First-principles data

[PET-OMAD-S (machine-learned potential)] BaCaIrGa (R3m): elastic stiffness c44 = 13.74 GPa, νH = 0.339, polycrystalline longitudinal elastic wave velocity vl = 3.357 km/s, transverse wave speed cT in a polycrystalline solid = 1.655 km/s, Debye temperature ΘD from the average sound velocity = 175.5 K